## LuAlTa2O8 in Imm2
vdW-DF-cx results
theoretical smallest direct gap: 2.839 eV

## ScAsSSe3 in P1
GW (G0W0 from r2SCAN) results
theoretical smallest direct gap: 1.484 eV

## Cd5SSe4 in R3m
DD-RSH-CAM results
theoretical smallest direct gap: 1.903 eV

## MgHg4Te5 in R3m, on the lattice of CdHg4Te5
HISS results
theoretical smallest direct gap: 0.599 eV

## tetragonal ordered Cd₀.₅Hg₀.₅S in No. 115, P = 4 GPa
HSE06 results
theoretical smallest direct gap: 1.256 eV

## tetragonal CdAs₂ in No. 98, under uniaxial strain of -2.4% in the [110] direction
M06-HF results
theoretical smallest direct gap: 5.324 eV

## monoclinic Al₂ZnGeN₄ in No. 6, constrained to the ZnAl₂SnN₄ lattice
PBEsol results
theoretical smallest direct gap: 1.060 eV

## monoclinic BiAsTe₃ in No. 11
LDA results
theoretical smallest direct gap: 0.715 eV

## rhombohedral InKC₂O₆ in No. 148
HSE12s results
theoretical smallest direct gap: 6.491 eV

## tetragonal CdAg₂I₄ in No. 121, -2.4% (100) biaxial strain
PBEsol results
theoretical smallest direct gap: 1.608 eV

## rhombohedral NiBaF₆ in No. 166, under uniaxial strain of -1% in the [11̄00] direction
r2SCAN0 results
theoretical smallest direct gap: 4.930 eV

## HP-Bi2O3 in P31c, -0.8% biaxial strain in the (10-10) plane
r²SCAN results
theoretical smallest direct gap: 2.093 eV
measured: unstrained Bi2O3 (β, tetragonal, P-421c): band gap = 2.58 eV